DFT results

| crystal | space group | case | theory | remark | result | observed |
|---|---|---|---|---|---|---|
| YSn3 | Fm-3m | at 3 GPa | DFT (PBEsol) | - | N(E) within ~0.2 eV of E_F 0.702 states/eV per atom | - |
| CuAl intermetallic | P-6m2 | - | DFT (r2SCAN) | - | N(E) within ~0.2 eV of E_F 0.212 states/eV per atom; mean Fermi velocity ⟨v_F⟩ 8.670 10⁵ m/s | - |
| rock salt titanium nitride | - | - | DFT-LDA | - | N(E) within ~0.2 eV of E_F 0.393 states/eV per atom; mean Fermi velocity ⟨v_F⟩ 7.445 10⁵ m/s; shear modulus (VRH average) 212.4 GPa; aggregate Young's modulus Y (VRH) 520.4 GPa; stiffness matrix element C11 688.9 GPa; stiffness matrix element C12 128.9 GPa | shear modulus 173 GPa (Brillouin scattering), Young's modulus 450 GPa (298 K), C11 625 GPa (cubic), C12 165 GPa (cubic) |
| PIrO3 | P4mm | 5 GPa | DFT (PBE) | - | N(E) within ~0.2 eV of E_F 0.505 states/eV per atom | - |
| Sn2NbTiO6 (tin niobium titanium oxide) | I4mm | - | DFT (PBEsol) | - | N(E) within ~0.2 eV of E_F 0.250 states/eV per atom | - |
| TiCu intermetallic | Pmma | - | DFT (PBEsol) | - | N(E) within ~0.2 eV of E_F 1.278 states/eV per atom; mean Fermi velocity ⟨v_F⟩ 2.333 10⁵ m/s; largest on-site spin moment 0.000 μ_B | - |
| AgAl4 intermetallic | P-6m2 | -2% (11-20) biaxial strain | DFT (PBE) | - | N(E) within ~0.2 eV of E_F 0.375 states/eV per atom | - |
| Sn3As2 (tin arsenide) | Pn-3m | 1.5 GPa | AM05+SOC | doubtful: the k-mesh, or the interpolation on it, may be too coarse | N(E) within ~0.2 eV of E_F 0.296 states/eV per atom | - |
| SnMoSe2Te2 | P3m1 | - | DFT-LDA | - | N(E) within ~0.2 eV of E_F 0.330 states/eV per atom | - |
| Heusler MnCo2Ga | Fm-3m | - | DFT (PBEsol) | - | N(E) within ~0.2 eV of E_F 0.545 states/eV per atom; mean Fermi velocity ⟨v_F⟩ 1.939 10⁵ m/s; spin polarisation of the electronic states near the Fermi level 75.83 %; largest on-site spin moment 2.574 μ_B | ordered moment 3 μB (L21, for Mn) |
| PtSi | P213 | - | revPBE | - | N(E) within ~0.2 eV of E_F 0.249 states/eV per atom | - |
| Zr2CB | P4/mmm | on the lattice of Zr2CN | revPBE | - | N(E) within ~0.2 eV of E_F 0.315 states/eV per atom; mean Fermi velocity ⟨v_F⟩ 7.406 10⁵ m/s | - |
| Ni3AgAl4 | Cmmm | on the lattice of Ni3AgZn4 | DFT (PBEsol) | - | N(E) within ~0.2 eV of E_F 0.331 states/eV per atom | - |
| TiNbMo2 intermetallic | Imm2 | uniaxial strain ∥ [100]: +1.6% | DFT (PBE) | - | N(E) within ~0.2 eV of E_F 0.875 states/eV per atom; mean Fermi velocity ⟨v_F⟩ 4.097 10⁵ m/s; strain-induced change in total energy 3.082 meV/atom; tension-positive uniaxial stress 3.529 GPa | - |
| Ti3VC2N2 | Cm | -2.4% (001) biaxial strain | DFT (PBEsol) | - | N(E) within ~0.2 eV of E_F 0.404 states/eV per atom; strain-induced change in total energy 23.41 meV/atom; direction-averaged in-plane stress σ_ip (positive for tension) -17.23 GPa | - |
| TiMoCSi | R3m | strained +3.6% in shear between [11-20] and [1-100] | TPSS | - | N(E) within ~0.2 eV of E_F 0.756 states/eV per atom; mean Fermi velocity ⟨v_F⟩ 3.391 10⁵ m/s | - |